DFT results

Q: What does the RPA on formation and cohesion (on r2SCAN's orbitals) give for chalcopyrite MgSnP₂ (remark: from white Sn)?
A: The RPA-calculated E_form is -0.45 eV per atom.

Task: estimate the the RPA on formation and cohesion (on r2SCAN's orbitals) result for Ti₃InC₂ (P6₃/mmc) (remark: from hcp Ti and fcc In).
Answer: RPA-calculated E_form -0.82 eV per atom